First-principles data

5-layer stack of WS2 in AbA BcB CbC BaB AbA stacking, registry given bottom first, anions in caps / LDA (remark: not checked against measurements) / mean on-site electrostatic potential of layer 2 with respect to that of layer 1 (layers labeled from the bottom) -67.0 mV / mean on-site electrostatic potential of layer 3 with respect to that of layer 2 (layers labeled from the bottom) -0.9 mV / mean on-site electrostatic potential of layer 4 with respect to that of layer 3 (layers labeled from the bottom) -78.1 mV / mean on-site electrostatic potential of layer 5 with respect to that of layer 4 (layers labeled from the bottom) -13.0 mV
5-layer MoS₂ slab with the stacking sequence AbA-CaC-AcA-CaC-AbA, registry given bottom first, anions in caps / rev-vdW-DF2 (remark: not checked against measurements) / mean on-site electrostatic potential of layer 2 with respect to that of layer 1 (layers labeled from the bottom) 69.9 mV / mean on-site electrostatic potential of layer 3 with respect to that of layer 2 (layers labeled from the bottom) -0.2 mV / mean on-site electrostatic potential of layer 4 with respect to that of layer 3 (layers labeled from the bottom) 0.2 mV / mean on-site electrostatic potential of layer 5 with respect to that of layer 4 (layers labeled from the bottom) -69.9 mV
5-layer stack of BN in Ab Bc Cb Bc Ab stacking, registry given bottom first, anions in caps / HSE06 on r²SCAN+rVV10 geometries (remark: not checked against measurements) / mean on-site electrostatic potential of layer 2 with respect to that of layer 1 (layers labeled from the bottom) 132.4 mV / mean on-site electrostatic potential of layer 3 with respect to that of layer 2 (layers labeled from the bottom) 4.0 mV / mean on-site electrostatic potential of layer 4 with respect to that of layer 3 (layers labeled from the bottom) -4.0 mV / mean on-site electrostatic potential of layer 5 with respect to that of layer 4 (layers labeled from the bottom) -132.4 mV
van der Waals stack of 4 WSe₂ layers ordered AbA, BcB, CaC, AbA from the bottom up, registry given bottom first, anions in caps / rev-vdW-DF2 (remark: not checked against measurements) / mean on-site electrostatic potential of layer 2 with respect to that of layer 1 (layers labeled from the bottom) -42.8 mV / mean on-site electrostatic potential of layer 3 with respect to that of layer 2 (layers labeled from the bottom) -53.5 mV / mean on-site electrostatic potential of layer 4 with respect to that of layer 3 (layers labeled from the bottom) -62.2 mV